rev-vdW-DF2 run on SiCl3N(CH3)2/TiSi2(021) adsorption system (C49 phase, Si outermost layer, axes ordered a < c < b) finished: C–N bond distance in the adsorbate = 1.47 Å, N–Si bond distance in the adsorbate = 1.73 Å, longest intra-adsorbate Si-Cl bond length = 2.06 Å